| Compound | Symmetry | Case | Method | Remark | Formation energy E_f [eV] |
|---|---|---|---|---|---|
| Ta2RuNiSi2 | R3m, rhombohedral | Si_Ni^0 defect, 24 atoms per supercell, pure elements as reference | DFT (PBEsol) | - | 3.7 |
| Pt5SnSb | P4/mmm, tetragonal | V_Sb^0 defect, 28 atoms per supercell, pure elements as reference | BEEF-vdW | doubtful: it includes the strain energy of another functional's geometry | 2.0 |
| CaCuO2 | Cmcm, orthorhombic | V_Ca^0 defect, 32 atoms per supercell, pure elements as reference | PET-MAD-S 1.6 (machine-learned potential) | - | 6.0 |
| MgZnO2 | Cmmm, orthorhombic | V_O^0 defect (site 3 of 4), 24 atoms per supercell, pure elements as reference | r²SCAN+D3(BJ)-ATM | - | 5.4 |
| CdGa4Bi4S | Cm | neutral Bi vacancy (site 3 of 4), 30-atom cell, from the pure elements | DFT (PBEsol) | - | 1.6 |
| CuSbSe | Pnma | neutral Cu vacancy, 24-atom cell, from the pure elements | DFT (LDA) | doubtful: it includes the strain energy of another functional's geometry | 0.3 |
| RbInP | C2/m, monoclinic | F_i^0 defect, 36 atoms per supercell, pure elements as reference | DFT (LDA) | doubtful: it includes the strain energy of another functional's geometry | -3.8 |
| LiBeAs | P6_3mc, hexagonal | V_Be^0 defect, 72 atoms per supercell, pure elements as reference | DFT (LDA) | doubtful: it includes the strain energy of another functional's geometry | 1.1 |
| HfIr6Si4 | P-6m2 | neutral Si vacancy (6-fold site), 33-atom cell, from the pure elements | DFT (PBEsol) | - | 3.3 |
| HfTa3Si2 | Fmm2, orthorhombic | C_i^0 defect, 36 atoms per supercell, pure elements as reference | OFR2 | doubtful: it includes the strain energy of another functional's geometry | 1.0 |
| ZrNi3Ge2 | P6_3/mmc, hexagonal | Zr_Ni^0 defect (7-fold site), 36 atoms per supercell, pure elements as reference | hybrid DFT (HSE06) | doubtful: it includes the strain energy of another functional's geometry | 1.1 |
| SrRu2SiP | I4mm, tetragonal | O_i^0 defect, 25 atoms per supercell, pure elements as reference | DFT (PBEsol) | - | -3.3 |